Calculated properties

Task: estimate the DFT (PBEsol) result for the (010) surface of La2RhGa (P21/m) (7.8 Å film).
Answer: workfunction 3.0 eV

Task: estimate the HSE06 hybrid DFT result for a (100)-oriented surface of LaCu2GaGe (P4/nmm) (6.3 Å slab).
Answer: workfunction 3.6 eV